Calculated properties

Calculations on WTa₇ (#115) with HSE (remark: doubtful: it includes the strain energy of another functional's geometry) yield an energy of mixing from W and Ta in the Pm-3n structure of 10.85 meV/atom.